Simulation summary

Crystal, System, Method, Remark, "Forward barrier Ea,fwd, referenced to the adsorbed reactant [eV]"
reaction Ru(tmm)(CO)3* → Ru(CH2C(CH)CH2)(CO)3* + H* on Ru(0001) precovered with 3.8 NH per nm², "1.59 nm² cell, tmm: trimethylenemethane", r2SCAN+rVV10//rev-vdW-DF2, the same calculation in rev-vdW-DF2 missed its lab check on clean surfaces' barriers; an adsorbed state may be short-lived, 0.39